First-principles data

Na$_4$Si$_3$Ge [Pmm2, #25] was studied in MS0 (remark: doubtful: it includes the strain energy of another functional's geometry), where its formation energy per atom equals 0.1 eV atom⁻¹.
C8H4Cl2O2 [C2/c] was studied in SevenNet-0+D3(BJ) (machine-learned potential), where its formation energy per atom equals -0.2 eV atom⁻¹.
Ti7W6 [R-3m] was studied in r2SCAN, where its formation energy per atom equals 0.1 eV atom⁻¹.
C$_4$H$_4$I$_2$HgN$_2$ [C2/c, #15] was studied in rVV10, where its formation energy per atom equals -0.1 eV atom⁻¹.
Within HSE06, TlInO$_2$ [Ima2, #46] is found to have a formation energy per atom of -1.2 eV atom⁻¹.
Within SevenNet-l3i5 (machine-learned potential), Cu$_2$AuIn$_4$ [C2/m, #12] is found to have a formation energy per atom of -0.1 eV atom⁻¹.
Within mBEEF, Ti$_4$Se$_6$TeS [P1, #1] (remark: doubtful: it includes the strain energy of another functional's geometry) is found to have a formation energy per atom of -1.1 eV atom⁻¹.
Within LDA, W$_3$Ir [Pm$\bar{3}$n, #223] (remark: doubtful: it includes the strain energy of another functional's geometry) is found to have a formation energy per atom of 0.0 eV atom⁻¹.
Within HSE06, AgLiCdSiS$_4$ [I$\bar{4}$, #82] is found to have a formation energy per atom of -0.8 eV atom⁻¹.
Hg$_3$GeO$_4$ [P1, #1] was studied in PBEsol+D3(BJ), where its formation energy per atom equals -0.8 eV atom⁻¹.
In experiments on Bi2Te3 (hexagonal, R-3m), the formation enthalpy is -0.163 eV/atom (298 K). Bi$_2$Te$_3$ [Fmm2, #42] was studied in r2SCAN+D3(BJ), where its formation energy per atom equals -0.3 eV atom⁻¹.
BaTaP$_2$ [R$\bar{3}$m, #166] was studied in r2SCAN+SOC, where its formation energy per atom equals -0.9 eV atom⁻¹.
Within HSE06, V$_3$Se$_2$Te$_4$ [P$\bar{6}$m2, #187] (remark: doubtful: it includes the strain energy of another functional's geometry) is found to have a formation energy per atom of -0.6 eV atom⁻¹.
TaPt$_6$Ge [P4/mmm, #123] was studied in optB88-vdW, where its formation energy per atom equals -0.4 eV atom⁻¹.
Within RPA@PBEsol, IrCo$_7$ [Fm$\bar{3}$m, #225] (remark: doubtful: it includes the strain energy of another functional's geometry) is found to have a formation energy per atom of 0.0 eV atom⁻¹.
Within r2SCAN, MgPd$_5$Sn [P4/mmm, #123] is found to have a formation energy per atom of -0.5 eV atom⁻¹.
VW3Se6Te2 [P-6m2] was studied in HSE06+D3(BJ) (remark: doubtful: it includes the strain energy of another functional's geometry), where its formation energy per atom equals -0.5 eV atom⁻¹.
SrAg$_2$BiF$_8$ [P$\bar{1}$, #2] was studied in PBEsol, where its formation energy per atom equals -2.2 eV atom⁻¹.
Within RPA@r2SCAN, A15 V$_3$Pd is found to have a formation energy per atom of -0.2 eV atom⁻¹.
Within PBEsol, Sn$_2$BiAsSe$_5$ [Cmc2$_1$, #36] is found to have a formation energy per atom of -0.2 eV atom⁻¹.
Within LAK, Y$_2$TaNbN$_4$O$_2$ [Pm, #6] (remark: doubtful: it includes the strain energy of another functional's geometry) is found to have a formation energy per atom of -2.1 eV atom⁻¹.
Cu$_9$Hg$_2$Ge [P4/mmm, #123] was studied in WC, where its formation energy per atom equals 0.0 eV atom⁻¹.
Within PBEsol, RaSr$_2$Hg$_6$As$_6$ [P$\bar{3}$1m, #162] is found to have a formation energy per atom of -0.4 eV atom⁻¹.
Within r2SCAN+SOC, Hf3TiRh4As4 [Pm] (remark: doubtful: it includes the strain energy of another functional's geometry) is found to have a formation energy per atom of -1.0 eV atom⁻¹.